Crystal  Symmetry  Functional  Remark  Result
Ge3As2P  C2/m, No. 12  r²SCAN  -  bulk modulus B_0 24 GPa
TmPt3Si2  C2/m, No. 12  r²SCAN  4f moments left out  net spin moment 0.0 μ_B/atom
Ru2Ir3  C2/c, No. 15  r²SCAN  -  cell volume per atom 14 A^3/atom
Ca8Y7Bi8ZrSe32  C2/m  r²SCAN  -  bulk modulus B_0 43 GPa